DFT results

Compound  Symmetry  Functional  Fe-site μ_spin magnitude (incl. SOC) [Bohr magnetons]
tetragonal IrRh15Fe4  P4/mmm  r2SCAN  3.37